Simulation summary

When the ligand transfer F* + SiCl(CH3)3 → Cl* + SiF(CH3)3, which hands Cl to a top La atom (originally bonded to 9 F) on (0001) LaF3 (lateral cell area of 1.33 nm²) is calculated with rev-vdW-DF2//r²SCAN+rVV10 (remark: not checked against measurements), the adsorption energy before reaction (negative if bound) is -0.49 eV, the reaction energy (from the separated reactants to the separated products) is -0.46 eV and the reaction energy (from the separated reactants to the adsorbed products, before desorption) is -0.08 eV. When a surface Rh atom (bonded to 9 Rh, and to C and 2 Co of the adsorbate; level with the adsorbate-free surface's top heavy atom) beside reacted dicobalt hexacarbonyl tert-butylacetylene (split into C10H10Co2O4 (on Rh) and 2 × CO (on Rh)) on bare Rh(111) (coverage 1.01 per nm²) is calculated with r²SCAN+rVV10 (remark: other products may be lower), the shortest bond length Rh-Rh is 2.62 Å, the longest bond length Rh-Rh is 2.78 Å, the bond length Rh-C (to the adsorbate) is 2.12 Å, the shortest bond length Rh-Co (to the adsorbate) is 2.48 Å and the longest bond length Rh-Co (to the adsorbate) is 2.61 Å. When bis(ethylcyclopentadienyl)ruthenium adsorbed on a full inhibitor layer of butanethiol (bound by BuSH + OH* → C4H9S* + H2O; 3.3 per nm²), less one molecule per cell, on amorphous HfO2 with 6.7×10¹⁴ OH/cm² (lateral cell area: 1.19 nm²) is calculated with transition-state theory on HSE06-D3(BJ)//r²SCAN+rVV10 (remark: not checked against measurements; one patch of a glass that a learned potential made; with estimated vibrations), the Arrhenius activation energy of molecular desorption (250 °C) is 1.03 eV, the log10 of the rate constant of molecular desorption in s⁻¹ (150 °C) is 5.9, the log10 of the rate constant of molecular desorption in s⁻¹ (250 °C) is 8.3 and the log10 of the rate constant of molecular desorption in s⁻¹ (350 °C) is 9.9. We ran HSE06 on r²SCAN geometries on an In atom (bonded to 5 O and 1 H; to 6 O without the defect; 2.31 Å from the defect) at an O vacancy holding one H (charge -1; as H on metal; the missing O was bonded to 1 In, 2 Ga and 1 Zn; nearest metals Ga at 1.8 Å, Ga at 2.1 Å, In at 2.3 Å, Zn at 2.4 Å and In at 3.7 Å) in glassy InGaZnO4 (remark: such values missed their lab check, which had only other elements; a learned potential made the glass; metals trap two of the electrons, and in HSE06 such forms are almost never as stable as charge +1) and found that its quadrupole coupling C_Q of ¹¹⁵In is 259 MHz. When the reaction RuCpEt(CO)2 → Ru(C5H5)Et(CO)* + CO* (RuCpEt(CO)2 = dicarbonyl(cyclopentadienyl)(ethyl)ruthenium) at a full inhibitor layer of acetic acid (bound by AcOH → C2H3O2* + ½ H2; 7.6 per nm²) on bare Ru(0001) (1.57 nm² cell, gas at 10 Pa) is calculated with transition-state theory on r²SCAN+rVV10 (remark: not checked against measurements; a surface atom is drawn up, over an unknown barrier; from a constrained structure, not a true saddle; the top may be a constrained point on the way into the layer; with estimated vibrations), the log10 of the prefactor of the reaction from the adsorbed state in s⁻¹ (250 °C) is 11.0 and the log10 of the rate constant of the reaction from the adsorbed state in s⁻¹ (250 °C) is -38.7. When an In atom (neighbours O at 2.08, 2.18, 2.22 and 2.24 Å; H at 1.80 Å; nearest metal Zn at 3.00 Å; 1.8 Å from the defect) at an O vacancy holding two H (charge 0; as two H on metals; the missing O was bonded to 2 In and 1 Zn; nearest metals Zn at 1.9 Å, In at 2.0 Å, In at 2.1 Å, In at 3.1 Å and In at 3.4 Å) in non-crystalline In-Zn oxide of metal composition In:Zn = 1:1 is calculated with HSE06 on r²SCAN geometries (remark: such values missed their lab check, which had only other elements; a learned potential made the glass; includes a lasting rearrangement of the glass), the quadrupole coupling C_Q of ¹¹⁵In is -233 MHz and the field-gradient asymmetry η is 0.18. We ran r²SCAN-D4/SMD//B3LYP-D4 on the aqueous cleavage of the Si-O bond of SiF3-OSO2OH (a cluster model of SiO2 in sulfuric acid) by F⁻ (3 further explicit waters, etchant at 1 mol/L, associative path) (remark: this method missed its lab check) and found that its Gibbs energy of the reactant complex relative to the separated reactants (25 °C) is -82.4 kJ/mol, its Gibbs energy of the first transition state relative to the separated reactants (Si-F forms and H transfer, 25 °C) is -78.5 kJ/mol, its Gibbs energy of the first intermediate relative to the separated reactants (adduct, 25 °C) is -126.8 kJ/mol, its Gibbs energy of the second transition state relative to the separated reactants (Si-O forms and H transfer, 25 °C) is -107.8 kJ/mol, its Gibbs energy of the second intermediate relative to the separated reactants (adduct, 25 °C) is -133.6 kJ/mol and its Gibbs energy of the third intermediate relative to the separated reactants (adduct, 25 °C) is -116.0 kJ/mol. We ran r²SCAN+rVV10//rev-vdW-DF2 on the reaction Mo(N(CH3)2)(NH2)* → Mo(N(CH3)2)(NH)* + H* on Mo/N-terminated β-Mo2N(001) (remark: this method puts whole depositions too far uphill) and found that its reaction energy (each species adsorbed separately) is -0.04 eV. When an O atom (bonded to 1 In and 2 Ga at 1.85 to 2.22 Å) in amorphous In-Ga-Zn oxide (In:Ga:Zn = 1:3:2) (defect-free, quenched sample 7) is calculated with HSE06 on r²SCAN geometries (remark: such values missed their lab check; a learned potential made the glass), the quadrupole coupling C_Q of ¹⁷O is 3.21 MHz. We ran GGA-PBEsol on layered hexagonal (held flat) GaN with In on 25% of the cation sites (stress-free, one quasi-random Ga36In12N48 cell) (remark: not checked against measurements) and found that its energy relative to the wurtzite phase is 422.9 meV per formula unit. We ran DD-r²SCAN on an interstitial Cu atom in quartz (silicon(IV) oxide) (space group P3221) (net magnetization 1 μB (q = 0), 0 μB (q = -1), metastable geometry for q = 0) (remark: one charge is never the lowest (negative U); such values missed their lab check) and found that its vertical emission energy if radiative (electron capture at charge 0) is 3.62 eV, its vertical photoionization energy (electron release from charge -1) is 6.14 eV, its vertical emission energy if radiative (hole capture at charge -1) is 4.44 eV and its vertical photoionization energy (hole release from charge 0) is 6.96 eV. We ran ωB97M-V//ωB97X-D3(BJ) on gaseous V(O)H2 (name: dihydridooxovanadium) (remark: not checked against measurements) and found that its adiabatic ionization energy (the cation is rearranged) is 7.34 eV, its vertical electron affinity is 1.17 eV, its adiabatic electron affinity is 2.05 eV and its anion vertical detachment energy is 2.31 eV. We ran HSE on In on Si's site next to Zn on Si's site in diamond cubic Si (space group Fd-3m) (charge 0, spin 1/2, about Cs symmetry, nucleus: Si with 4 Si at 2.35 to 2.36 Å, 3.78 Å from the atom with the most spin, mean of 2 alike) (remark: the cell is far too small for this state; the isotropic part lacks core polarization) and found that its isotropic ²⁹Si hyperfine coupling a is -2.90 MHz and its axial ²⁹Si hyperfine coupling b (A∥ = a + 2b) is -2.14 MHz. When CH3CH2C* decomposition to CH3CHC* + H* on the Si termination of C49-TiSi2(021) in the a < c < b cell setting is calculated with optB88-vdW//rev-vdW-DF2 (remark: the same calculation in rev-vdW-DF2 missed its lab check), the activation barrier from the adsorbed reactant is 1.09 eV. We ran r²SCAN molecular dynamics on the recoil ejection of Re from the surface of clean (0001) surface of rhenium (one recoil event of 11.34 eV, momentum normal to the surface and toward the vacuum, outermost Re held to the surface by 9 Re–Re bonds, 0.79 nm² cell at 0 K) and found that its force pulling the Re back (at 15.95 fs) is 3.76 eV/Å, its force pulling the Re back (at 33.37 fs) is 3.51 eV/Å, its force pulling the Re back (at 49.44 fs) is 3.83 eV/Å, its force pulling the Re back (at 71.63 fs) is 3.26 eV/Å, its force pulling the Re back (at 98.39 fs) is 2.63 eV/Å and its force pulling the Re back (at 125.72 fs) is 2.02 eV/Å. When an O atom (bonded to 3 Ga at 1.86 to 2.00 Å) in amorphous Ga-Zn oxide (Ga:Zn = 5:1) (defect-free, quenched sample 2) is calculated with r²SCAN with semicore states (remark: such values missed their lab check; a learned potential made the glass), the quadrupole coupling C_Q of ¹⁷O is 4.13 MHz. When Ta in place of one Pt atom in the top plane of the Pt(111) surface is calculated with rev-vdW-DF2, the height of Ta above the clean surface's top atoms is -0.13 Å, the displacement of Ta from the lattice site is 0.13 Å, the distance from Ta to the nearest Pt is 2.66 Å, the Bader charge of Ta is 1.64 e and the largest displacement of a host atom is 0.08 Å. We ran r²SCAN-D4//PBE0-D3(BJ) on the gas-phase reaction LaBr2 → LaBr + Br (remark: not checked against measurements; a ground state's spin is unsure) and found that its bond dissociation enthalpy at 298 K is 449.4 kJ/mol. We ran RPBE + defect scattering theory on a Cl substitutional on Al in cubic ruthenium monoaluminide (RuAl) (space group Pm-3m) (remark: not checked against measurements) and found that its residual resistivity in the dilute limit is 3.13 μΩ cm per at.%. When the reaction [C2H5O]* + Mo(PhEt)2 → [C2H5O]Mo(PhEt)* + PhEt (Mo(PhEt)2 = bis(ethylbenzene)molybdenum) at a full inhibitor layer of ethanol (bound by EtOH + OH* → C2H5O* + H2O; 5.4 per nm²) on amorphous Al2O3 with 7.2×10¹⁴ OH/cm² (lateral cell area: 1.11 nm²) is calculated with rev-vdW-DF2//r²SCAN+rVV10 (remark: not checked against measurements; one patch of a glass that a learned potential made; the separated products may be too high; the slab has a lower form), the reaction energy (from the separated reactants to the separated products) is 2.36 eV. We ran rev-vdW-DF2 on the reaction Mo(C6H6)2* + O* → Mo(cyclo[CCHCHCHCHCH])(C6H6)* + OH* on Mo(110) precovered with 4.6 O per nm² (simulation cell of 1.75 nm² in the surface plane) and found that its C-H distance in the transition state (breaking bond) is 1.52 Å, its H-O distance in the transition state (forming bond) is 1.19 Å, its magnitude of the transition state's imaginary frequency (rigid slab) is 1241 cm-1, its net Bader charge on the adsorbate in the transition state is -1.45 e and its zero-point correction to the forward barrier is -0.12 eV. When an isolated pair of neutral N and Kr atoms (lowest electronic state found, relative to the separate atoms) is calculated with scalar-relativistic r²SCAN (remark: not checked against measurements), the interaction energy (2.6 Å apart) is 0.251 eV, the interaction energy (2.8 Å apart) is 0.113 eV, the interaction energy (3 Å apart) is 0.045 eV and the interaction energy (3.25 Å apart) is 0.009 eV. When an O atom (bonded to 2 In and 1 Ga; 1.81 Å from the defect) at interstitial H (charge -1; as a hydroxyl; nearest metals Zn at 2.3 Å, Ga at 2.5 Å, In at 2.5 Å, Zn at 2.7 Å and Ga at 2.8 Å) in amorphous In-Ga-Zn oxide (In:Ga:Zn = 4:1:1) is calculated with HSE06 on r²SCAN geometries (remark: such values missed their lab check; a learned potential made the glass; it may ionize in a larger cell; metals trap two of the electrons, and in HSE06 such forms are almost never as stable as charge +1; the sign means little, as η is near 1), the quadrupole coupling C_Q of ¹⁷O is 3.92 MHz. We ran harmonic transition-state theory on RPBE//rev-vdW-DF2 on the reaction cyclo[C(CH2CH3)(SiCl2)CHCHCHCH]* → cyclo[C(CH2CH3)(SiCl)CHCHCHCH]* + Cl* on Si-terminated CoSi2(111) and found that its log10 of the forward rate constant in s⁻¹ (200 °C) is 12.7, its log10 of the forward rate constant in s⁻¹ (300 °C) is 12.9, its log10 of the forward rate constant in s⁻¹ (400 °C) is 13.0 and its log10 of the backward rate constant in s⁻¹ (300 °C, per site at unit coverages) is 11.2.